Calculated properties

1. orthorhombic Ta3N5 (space group #63): r²SCAN m_e* (DOS) 0.81 mₑ, conduction-band effective DOS at 300 K 1.8e+19 cm^-3, energy separation to the next conduction band 0.43 eV, m_h* 0.62 mₑ, valence-band density-of-states effective mass 0.98 mₑ, N_v at 300 K 2.4e+19 cm^-3
2. C2H10O3S (space group P21/c): r²SCAN+rVV10 m_e* (DOS) 2.4 mₑ, conduction-band effective DOS at 300 K 9.2e+19 cm^-3, energy separation to the next conduction band 0.00 eV, m_h* 6.9 mₑ, valence-band density-of-states effective mass 7.1 mₑ, N_v at 300 K 4.7e+20 cm^-3
3. FeHP2O7 (space group P21/c): r²SCAN+U m_e* (DOS) 40 mₑ, conduction-band effective DOS at 300 K 6.3e+21 cm^-3, ΔE to next CB (same spin) 0.00 eV, m_h* 5.6 mₑ, valence-band density-of-states effective mass 5.7 mₑ, N_v at 300 K 3.4e+20 cm^-3
4. monoclinic VLiF4 (space group #13): r²SCAN+U m_e* (DOS) 8.5 mₑ, conduction-band effective DOS at 300 K 6.2e+20 cm^-3, ΔE to next CB (same spin) 0.11 eV, exchange splitting between the conduction band minima of the two spin channels 1.26 eV, m_h* 42 mₑ, valence-band density-of-states effective mass 25 mₑ
5. orthorhombic AlLiS2 (space group #33): r²SCAN m_e* (DOS) 3.7 mₑ, conduction-band effective DOS at 300 K 1.8e+20 cm^-3, energy separation to the next conduction band 0.00 eV, m_h* 2.5 mₑ, valence-band density-of-states effective mass 4.1 mₑ, N_v at 300 K 2.1e+20 cm^-3
6. monoclinic PuCa2NaBr8 (space group #10): r²SCAN+rVV10 m_e* (DOS) 12 mₑ, conduction-band effective DOS at 300 K 1.1e+21 cm^-3, ΔE to next CB (same spin) 0.01 eV, exchange splitting between the conduction band minima of the two spin channels 1.67 eV, valence-band density-of-states effective mass 19 mₑ, N_v at 300 K 2.1e+21 cm^-3
7. monoclinic Ag3OF (space group #14): r²SCAN m_e* (DOS) 1.4 mₑ, conduction-band effective DOS at 300 K 4.2e+19 cm^-3, energy separation to the next conduction band 0.43 eV, m_h* 1.2 mₑ, valence-band density-of-states effective mass 3.3 mₑ, N_v at 300 K 1.5e+20 cm^-3
8. trigonal Tm2O2CN2 (space group #164): r²SCAN m_e* (DOS) 0.70 mₑ, conduction-band effective DOS at 300 K 1.5e+19 cm^-3, energy separation to the next conduction band 1.24 eV, m_h* 2.9 mₑ, valence-band density-of-states effective mass 8.1 mₑ, N_v at 300 K 5.8e+20 cm^-3
9. triclinic C15H12F3N3 (space group #2): r²SCAN+rVV10 m_e* (DOS) 8.5 mₑ, conduction-band effective DOS at 300 K 6.2e+20 cm^-3, energy separation to the next conduction band 0.00 eV, m_h* 4.3 mₑ, valence-band density-of-states effective mass 6.5 mₑ, N_v at 300 K 4.2e+20 cm^-3
10. tetragonal Mg2Rb3H7 (space group #139): r²SCAN m_e* (DOS) 1.6 mₑ, conduction-band effective DOS at 300 K 5.2e+19 cm^-3, energy separation to the next conduction band 0.81 eV, m_h* 1.4 mₑ, valence-band density-of-states effective mass 4.5 mₑ, N_v at 300 K 2.4e+20 cm^-3
11. hexagonal RbScSe2O6 (space group #186): r²SCAN m_e* (DOS) 4.0 mₑ, conduction-band effective DOS at 300 K 2e+20 cm^-3, energy separation to the next conduction band 0.00 eV, m_h* 3.3 mₑ, valence-band density-of-states effective mass 6.2 mₑ, N_v at 300 K 3.9e+20 cm^-3
12. tetragonal Tl6SBr4 (space group #128): r²SCAN+rVV10 m_e* (DOS) 0.34 mₑ, conduction-band effective DOS at 300 K 5.1e+18 cm^-3, energy separation to the next conduction band 0.05 eV, m_h* 0.33 mₑ, valence-band density-of-states effective mass 0.47 mₑ, N_v at 300 K 8.1e+18 cm^-3
13. monoclinic Cu2KCs3As2 (space group #6): r²SCAN+rVV10 m_e* (DOS) 0.43 mₑ, conduction-band effective DOS at 300 K 7e+18 cm^-3, energy separation to the next conduction band 0.57 eV, m_h* 1.7 mₑ, valence-band density-of-states effective mass 1.7 mₑ, N_v at 300 K 5.7e+19 cm^-3
14. monoclinic LuOHSe (space group #11): r²SCAN m_e* (DOS) 2.2 mₑ, conduction-band effective DOS at 300 K 8.4e+19 cm^-3, energy separation to the next conduction band 0.40 eV, m_h* 0.73 mₑ, valence-band density-of-states effective mass 1.8 mₑ, N_v at 300 K 6.3e+19 cm^-3
15. monoclinic ZrAgNaTe3 (space group #11): r²SCAN+rVV10 m_e* (DOS) 0.70 mₑ, conduction-band effective DOS at 300 K 1.5e+19 cm^-3, energy separation to the next conduction band 0.17 eV, m_h* 0.50 mₑ, valence-band density-of-states effective mass 0.95 mₑ, N_v at 300 K 2.3e+19 cm^-3
16. monoclinic LiNa4IO6 (space group #12): r²SCAN m_e* (DOS) 0.56 mₑ, conduction-band effective DOS at 300 K 1.1e+19 cm^-3, energy separation to the next conduction band 3.88 eV, m_h* 4.4 mₑ, valence-band density-of-states effective mass 8.5 mₑ, N_v at 300 K 6.2e+20 cm^-3
17. monoclinic Tc2SrBa2N6 (space group #12): r²SCAN m_e* (DOS) 3.1 mₑ, conduction-band effective DOS at 300 K 1.4e+20 cm^-3, energy separation to the next conduction band 0.41 eV, m_h* 2.9 mₑ, valence-band density-of-states effective mass 5.2 mₑ, N_v at 300 K 2.9e+20 cm^-3
18. monoclinic CrCsP2Se7 (space group #5): r²SCAN+rVV10 m_e* (DOS) 1.7 mₑ, conduction-band effective DOS at 300 K 5.4e+19 cm^-3, ΔE to next CB (same spin) 0.05 eV, m_h* 6.6 mₑ, valence-band density-of-states effective mass 5.3 mₑ, N_v at 300 K 3.1e+20 cm^-3
19. triclinic CoNa4O4 (space group #2): r²SCAN+U m_e* (DOS) 17 mₑ, conduction-band effective DOS at 300 K 1.8e+21 cm^-3, ΔE to next CB (same spin) 0.02 eV, m_h* 7.5 mₑ, valence-band density-of-states effective mass 8.5 mₑ, N_v at 300 K 6.2e+20 cm^-3
20. tetragonal PdCaF4 (space group #119): r²SCAN m_e* (DOS) 3.8 mₑ, conduction-band effective DOS at 300 K 1.9e+20 cm^-3, energy separation to the next conduction band 4.73 eV, m_h* 5.4 mₑ, valence-band density-of-states effective mass 14 mₑ, N_v at 300 K 1.4e+21 cm^-3
21. monoclinic VSb3P4O16 (space group #6): r²SCAN+U m_e* (DOS) 6.5 mₑ, conduction-band effective DOS at 300 K 4.2e+20 cm^-3, ΔE to next CB (same spin) 1.13 eV, exchange splitting between the conduction band minima of the two spin channels 1.23 eV, m_h* 1.5 mₑ, valence-band density-of-states effective mass 2.9 mₑ
22. triclinic C15H23AlSi (space group #2): r²SCAN+rVV10 m_e* (DOS) 4.6 mₑ, conduction-band effective DOS at 300 K 2.5e+20 cm^-3, energy separation to the next conduction band 0.23 eV, m_h* 4.3 mₑ, valence-band density-of-states effective mass 5.1 mₑ, N_v at 300 K 2.9e+20 cm^-3
23. monoclinic YAgRbF5 (space group #15): r²SCAN m_e* (DOS) 0.64 mₑ, conduction-band effective DOS at 300 K 1.3e+19 cm^-3, energy separation to the next conduction band 1.62 eV, m_h* 17 mₑ, valence-band density-of-states effective mass 14 mₑ, N_v at 300 K 1.3e+21 cm^-3
24. alpha-Zr2N2S: r²SCAN m_e* (DOS) 0.74 mₑ, conduction-band effective DOS at 300 K 1.6e+19 cm^-3, energy separation to the next conduction band 1.83 eV, m_h* 0.51 mₑ, valence-band density-of-states effective mass 0.48 mₑ, N_v at 300 K 8.5e+18 cm^-3
25. triclinic C13H16N4OS (space group #2): r²SCAN+rVV10 m_e* (DOS) 7.6 mₑ, conduction-band effective DOS at 300 K 5.3e+20 cm^-3, energy separation to the next conduction band 0.12 eV, m_h* 39 mₑ, valence-band density-of-states effective mass 15 mₑ, N_v at 300 K 1.5e+21 cm^-3
26. triclinic Cu2Ti3WP6O24 (space group #1): r²SCAN+U m_e* (DOS) 18 mₑ, conduction-band effective DOS at 300 K 1.9e+21 cm^-3, ΔE to next CB (same spin) 0.00 eV, exchange splitting between the conduction band minima of the two spin channels 0.03 eV, valence-band density-of-states effective mass 14 mₑ, N_v at 300 K 1.3e+21 cm^-3
27. rhombohedral FeBiO3 (space group #167): r²SCAN+U m_e* (DOS) 0.73 mₑ, conduction-band effective DOS at 300 K 1.6e+19 cm^-3, ΔE to next CB (same spin) 0.55 eV, m_h* 1.7 mₑ, valence-band density-of-states effective mass 7.9 mₑ, N_v at 300 K 5.5e+20 cm^-3
28. monoclinic Ti2ZnPbO6 (space group #15): r²SCAN m_e* (DOS) 4.1 mₑ, conduction-band effective DOS at 300 K 2.1e+20 cm^-3, energy separation to the next conduction band 0.19 eV, m_h* 6.7 mₑ, valence-band density-of-states effective mass 5.7 mₑ, N_v at 300 K 3.4e+20 cm^-3
29. NaOsF8 (space group P4/nmm): r²SCAN m_e* (DOS) 19 mₑ, conduction-band effective DOS at 300 K 2.1e+21 cm^-3, ΔE to next CB (same spin) 0.00 eV, m_h* 30 mₑ, valence-band density-of-states effective mass 23 mₑ, N_v at 300 K 2.7e+21 cm^-3
30. rhombohedral Hf3PrF15 (space group #160): r²SCAN m_e* (DOS) 26 mₑ, conduction-band effective DOS at 300 K 3.3e+21 cm^-3, energy separation to the next conduction band 0.00 eV, m_h* 24 mₑ, valence-band density-of-states effective mass 16 mₑ, N_v at 300 K 1.6e+21 cm^-3
31. monoclinic TaAlCa2O6 (space group #12): r²SCAN m_e* (DOS) 1.4 mₑ, conduction-band effective DOS at 300 K 4.1e+19 cm^-3, energy separation to the next conduction band 0.14 eV, m_h* 1.8 mₑ, valence-band density-of-states effective mass 3.6 mₑ, N_v at 300 K 1.7e+20 cm^-3
32. monoclinic Zn3As2O8 (space group #14): r²SCAN m_e* (DOS) 0.36 mₑ, conduction-band effective DOS at 300 K 5.4e+18 cm^-3, energy separation to the next conduction band 2.28 eV, m_h* 2.4 mₑ, valence-band density-of-states effective mass 2.8 mₑ, N_v at 300 K 1.2e+20 cm^-3